First-principles data

Task: estimate the DD-r²SCANH with spin-orbit coupling result for BiAsO4 in P21/c.
Answer: theoretical band-gap energy 5.14 eV

Q: What does a learned potential, on a structure that the potential relaxed and DFT didn't give for SnGeSe2 in P2_13?
A: The volume after relaxation with a machine-learning interatomic potential instead of DFT is 24.35 Å³/atom, the E_f (MLIP energy and geometry, not DFT-relaxed) is -0.324 eV per atom and the MLP-predicted formation energy with respect to competing phases for a structure relaxed by the MLP only, without DFT is 58 meV per atom.